Task: estimate the LAK on r2SCAN geometries result for the P-4m2 phase of GaAlAs<sub>2</sub> in which silicon substitutes for 6.25% of the arsenic atoms (1.4×10²¹ dopants per cm³) (ordered alloy supercell, periodic charge-neutral doping, pristine r2SCAN lattice constants, SOC not included) (remark: not checked against measurements).
Answer: E<sub>F</sub> depth below E<sub>V</sub> (undoped host in the RBA, same hole density p) 0.285 eV and D(E<sub>F</sub>) for rigid bands of the pure host at matched hole density 7.7e+21 per eV per cm³

Q: What does DFT-HSE06 give for Mg on Hf's site next to S on O's site in monoclinic HfO2 (P21/c) (in its lowest form at each charge) (remark: not checked against measurements)?
A: The ΔE^f (q = 0, hydrostatic, ΔV/V<sub>0</sub> = -1.5%) is 163 meV, the ΔE^f (q = 0, hydrostatic, ΔV/V<sub>0</sub> = +1.5%) is -140 meV, the strain-induced shift in formation energy under -2% in-plane biaxial strain on (001), charge state q = 0 is 302 meV, the strain-induced shift in formation energy under +2% in-plane biaxial strain on (001), charge state q = 0 is -352 meV and the formation energy relative to the unstrained crystal at +1% strain under [100] uniaxial stress, defect charge 0 is -140 meV.

Q: What does DFT-r2SCAN give for I migration by the interstitial mechanism in NiSi (Pnma) (at rest I takes a site of Si and pushes that atom out, at the highest saddle for diffusion in three dimensions, I next to 2 Ni and 5 Si, host Ni/Si displaced off the lattice sites)?
A: The minimum I-Ni distance is 2.39 angstrom, the minimum I-Si distance is 2.57 angstrom, the d(I–V_Ni) with the vacancy at the nearest ideal Ni site is 0.92 angstrom and the separation between the iodine atom and the closest vacant silicon lattice site is 1.6 angstrom.

Q: What does HISS give for the P-vacancy pair (P<sub>N</sub>–V<sub>N</sub>) in gallium nitride GaN (N↑ − N↓ equivalent to 1 μB at q = +2 and 0 μB at q = +1) (remark: one charge is never the lowest (negative U); such values missed their lab check)?
A: The FWHM at 0 K of the luminescence from electron capture by a centre of charge +2 is 0.42 eV.

Q: What does r2SCAN with half a core hole give for an O atom (neighbours In at 2.12 Å (which has 5 O), In at 2.19 Å (6 O), In at 2.20 Å (6 O), In at 2.24 Å (6 O)) in a-In–Ga–Zn–O with cation ratio In:Ga:Zn = 2:1:1 (defect-free, melt-quenched sample 8, broadened by 1 eV, energy scale aligned to the experimental peak of ZnO) (remark: not checked against measurements; a learned potential made the glass)?
A: The O K-edge XANES peak height (absolute cross section, peak 1 of 3) is 1.34 Mb, the σ<sub>abs</sub> at O K-edge peak 2 of 3 is 1.10 Mb and the O K-edge NEXAFS cross section at the 3rd of 3 maxima is 0.55 Mb.

Task: estimate the r2SCAN+rVV10 result for MoS2 (P63/mmc) (2H polytype, in shear on (10-10) along [-12-10], other stresses relaxed) (remark: past the first instability in r2SCAN+rVV10).
Answer: minimum acoustic wave modulus ρv_min² (17.5% shear strain) -3.0 GPa

Task: estimate the DFT-HSE06 result for a Se substitutional on O (Se<sub>O</sub>) in ordered Hf<sub>0.5</sub>Zr<sub>0.5</sub>O<sub>2</sub> (P2<sub>1</sub>, monoclinic) (ordered alloy structure, 2a position with a local environment of 2 Zr, 1 Hf and 1 O, site–neighbour distances averaging 2.21 Å) (remark: this charge state isn't settled).
Answer: d<sub>min</sub>(Se–Zr), q = -1 2.43 angstrom, distance of the Se atom from the lattice site, charge -1 0.44 angstrom, d<sub>min</sub>(Se–Zr), q = -2 2.44 angstrom and distance of the Se atom from the lattice site, charge -2 0.33 angstrom

Q: What does DFT-HSE06 give for a Si substitutional on B (Si<sub>B</sub>) in h-BN (P6<sub>3</sub>/mmc, hexagonal) (at the measured lattice, charge 0, spin 1/2, about C3v symmetry, nucleus: B with 3 N at 1.45 Å, 4.05 Å from the atom with the most spin, mean of 3 alike)?
A: The ¹¹B quadrupolar coupling constant C<sub>Q</sub> is 3.72 MHz, the asymmetry parameter η is 0.00 and the spin density integrated over the atom's Voronoi cell is 0.001 electrons.

Q: What does DFT-r2SCAN give for the Al-vacancy pair (Al<sub>Ca</sub>–V<sub>Ca</sub>) in α-CaF<sub>2</sub> (in the most stable geometry along its diffusion pathway) (remark: a rival form or path lies close; not checked against measurements)?
A: The relaxation volume in charge state -1 with the Fermi level at the valence band maximum is 8.5 Å^3 and the trace of the relaxation volume tensor for q = -1, E<sub>F</sub> at the CBM is -2.3 Å^3.

Task: estimate the PBE0-D3(BJ)/SMD//B3LYP-D4 result for the aqueous oxidation of the Ge-Si bond of GeH2-Si on an edge of a ten-atom cage cut from silicon and capped with H, as on a (100) face, with Si elsewhere (a cluster model of SiGe) by peracetic acid (explicit solvation by 3 extra waters, 1 molar etchant, oxidation in more than one elementary step) (remark: this method missed its lab check).
Answer: relative Gibbs energy of the pre-reactive complex (25 °C, separated reactants as zero) 21.8 kJ mol⁻¹, free energy of the Si–O bond-forming transition state TS1 relative to the isolated reactants at 25 °C 98.2 kJ mol⁻¹, relative Gibbs energy of the intermediate (bond unbroken, 25 °C, separated reactants = 0) 95.7 kJ mol⁻¹, Gibbs energy of the second transition state relative to the separated reactants (Ge-O forms, Ge-Si breaks, O-O breaks and H transfer, 25 °C) 104.7 kJ/mol and ΔG of the product complex vs. separated reactants (25 °C) -359.2 kJ mol⁻¹

Q: What does HSE06 ΔSCF on r2SCAN+rVV10 geometries give for a surface Ti atom (bonded to 5 O, and to O of the adsorbate; 1.6 Å below the adsorbate-free surface's top heavy atom; Ti-O 1.85 to 2.04 Å, Ti-adsorbate O 2.01 Å) beside the adsorbed product of the step OH* + MeSO3H → O3SMe* + H2O on hydroxylated anatase TiO<sub>2</sub>(001) surface (4.7 terminal OH/nm²) (surface concentration Γ = 0.78 nm⁻²) (remark: its lab check passed, but had no case like this; the real surface's full reconstruction is left out; the product may have lower forms; less sure for a transition metal in a compound)?
A: The Ti 2p3/2 relative binding energy (substrate line set to zero) is 0.15 eV.

Q: What does rev-vdW-DF2 give for an ordered monolayer of the carboxylic acid C13H23F3O2 (R-COOH → RCOO* + ½ H2, R = 12,12,12-trifluorododecyl) on uncoated NiAl(110) substrate (4.33 molecules/nm², 1 per cell) (remark: not checked against measurements)?
A: The average reaction energy per adsorbate (uncoated surface and gas as reference, negative = favourable) is -2.51 eV, the energy change per unit area on reaction of the gas with the uncoated surface (negative if energy is released) is -10.9 eV/nm² and the work function of the bare surface is 4.95 eV.

Task: estimate the HSE06 on r2SCAN geometries result for an O atom (bonded to 2 In and 1 Ga; 3.53 Å from the defect) at interstitial H (charge -1; as a hydroxyl; nearest metals Ga at 2.4 Å, In at 2.5 Å, In at 2.6 Å, Ga at 2.6 Å and Ga at 2.8 Å) in amorphous ternary oxide containing indium and gallium in a mole ratio of 1 to 1 (remark: such values missed their lab check; a learned potential made the glass; it may ionize in a larger cell; metals trap two of the electrons, and in HSE06 such forms are almost never as stable as charge +1; includes a lasting rearrangement of the glass).
Answer: ¹⁷O quadrupole coupling constant (C_Q) 5.88 MHz

Q: What does ωB97X-D3(BJ) give for the gas-phase protolysis SiH3N(CH3)2 + (CH3)2NNH2 → SiH2(N(CH3)2)(NHN(CH3)2) + H2?
A: The length of the new silicon–nitrogen bond in the first reaction product is 1.72 angstrom, the Mayer bond order (MBO) of the newly formed Si–N bond in the first product is 1.15, the partial atomic charge (Hirshfeld) on Si in product 1 is 0.38 e, the interatomic distance for the second product's new H-H bond is 0.76 angstrom and the Mayer bond order of the newly formed hydrogen–hydrogen bond in the second product is 1.00.

Task: estimate the DFT-HSE06 result for interstitial H near the interface of pseudomorphic Si on Si0.75Ge0.25(001) (interface 1, 6.8 Å deep in Si, 2 bonded Si neighbours when charged +1, 1 when charged -1) (remark: one site in one model; a metastable level; its depth differs with its charge; this method missed its lab check).
Answer: (+1/0) charge transition level above the VBM of Si<sub>0.75</sub>Ge<sub>0.25</sub> 0.70 eV, E<sub>CBM</sub>(Si<sub>0.75</sub>Ge<sub>0.25</sub>) − ε(+1/0) 0.31 eV, defect level (+1/0) above E<sub>V</sub> of silicon 0.86 eV and energy from the +1/0 defect level up to the conduction band minimum of silicon 0.12 eV

Task: estimate the DFT-r2SCAN result for He migration by the interstitial mechanism in ScAl (Pm-3m) (at the highest saddle for diffusion in three dimensions, He next to 1 Sc and 1 Al) (remark: rough, from a coarse k-mesh).
Answer: relaxation volume ΔV<sub>rel</sub> 13.1 Å^3

Task: estimate the HSE06+D3(BJ)//r2SCAN+rVV10 result for the Pd cluster of 2 atoms on β-Si<sub>3</sub>N<sub>4</sub>(10-10) carrying 4.5 NH<sub>2</sub>/nm² and 4.5 NH/nm² (lowest-energy structure found, unreacted with the surface) (remark: the same calculation in r2SCAN+rVV10 missed its lab check; may include a change of the surface itself).
Answer: per-atom dissociation energy of the supported cluster into isolated adatoms 0.14 eV and adatom detachment energy (one atom, final state an isolated adatom) 0.27 eV

Task: estimate the HSE06 on r2SCAN geometries result for an added K atom in a-HfSiO<sub>4</sub> (charge state q = +1, arithmetic mean over cells) (remark: not checked against measurements; a learned potential made the glass; a lower path may be missing).
Answer: barrier to diffuse 10 Å from its lowest-energy site 2.82 eV

Task: estimate the PBEsol on HSE06 geometries result for Au on Si's site next to interstitial Li in diamond cubic Si (Fd-3m) (charge -1, spin 1/2, about C1 symmetry, nucleus: Si with 4 Si at 2.33 to 2.36 Å, 5.92 Å from the atom with the most spin) (remark: the isotropic part lacks core polarization).
Answer: ²⁹Si a<sub>iso</sub> -15.8 MHz and ²⁹Si anisotropic HFCC A<sub>aniso</sub> (A∥ = A<sub>iso</sub> + 2A_aniso) -3.22 MHz

Task: estimate the DFT (LDA) result for zinc and titanium co-doped GaN, hexagonal BN-like polymorph with planarity enforced, 8.33% and 8.33% of cation sites respectively (wz (0001) in-plane lattice, ε<sub>∥</sub> = +2%, 1 SQS, Ga<sub>40</sub>Zn<sub>4</sub>Ti<sub>4</sub>N<sub>48</sub>) (remark: not checked against measurements).
Answer: relative energy with respect to the wurtzite film 364.7 meV per formula unit

Q: What does harmonic transition-state theory on RPBE//rev-vdW-DF2 give for the reaction Ti(CH3)2Cp2* → Ti(CH3)2(Cp)* + (Cp)* on Si-terminated C54-TiSi2(111) precovered with 8.8 Cl per nm² (surface cell area 1.82 nm²) (remark: the surface itself rearranges; the layer rearranges into a lower form than its reference; the barrier may be far too high, as the path may not begin at the reactant's lowest pose; counts from the reactant's rearranged layer; the top may be too high, as its layer is in a higher form than the reactant's; may include a further rebuilding of the surface; a lower path may have been missed; only an estimate, as no saddle converged; may be too fast, as any rise to the separated fragments isn't counted; the reactant is unbound in this method, so this means little)?
A: The log10 k<sub>fwd</sub> (s⁻¹) at 200 °C is -11.8, the log10 k<sub>fwd</sub> (s⁻¹) at 300 °C is -7.4 and the log10 k<sub>fwd</sub> (s⁻¹) at 400 °C is -4.3.

Q: What does LC-ωPBE-D3(BJ)/SMD//B3LYP-D4 give for Si–O bond cleavage in Si(OH)<sub>2</sub>F-OSi(OH)<sub>3</sub> (a cluster model of SiO<sub>2</sub>) by HF<sub>2</sub>⁻ in aqueous solution (plus 2 explicit H2O, etchant conc. 1 M, proceeding associatively) (remark: this method missed its lab check)?
A: The maximum Gibbs energy rise from the reactants or any minimum to a later transition state at 25 °C is 42.6 kJ mol⁻¹ and the lg(k/s⁻¹) per bond from Eyring theory at 25 °C and c(etchant) = 1 mol/L is 5.3.

Task: estimate the DD-PBE0 on HSE06 geometries result for Al on Ge's site next to P on Ge's site in alpha-quartz GeO2 (P3121) (charge +1, spin 1/2, about C1 symmetry, nucleus: P with 4 O at 1.52 to 1.55 Å, part of the defect, 4.12 Å from the atom with the most spin) (remark: HSE06, which gave the structure, may spread the hole too far; the isotropic part lacks core polarization).
Answer: A<sub>iso</sub>(³¹P) -0.52 MHz and axial hyperfine parameter b of phosphorus-31 (with A∥ = a + 2b) 0.41 MHz

Task: estimate the G0W0 from r2SCAN + r2SCAN relaxation energies result for Pd in an interstitial position (Pd<sub>i</sub>) in tetragonal HfSiO<sub>4</sub> (I4<sub>1</sub>/amd, tetragonal) (remark: a lower state may be missing; less sure for a partly filled d or f shell; the carriers may be the host's own; a charge may not be stable; the host's gap may be too narrow; not converged with the cell's size; not checked against measurements).
Answer: ε(4-/2-) − E<sub>v</sub> 7.36 eV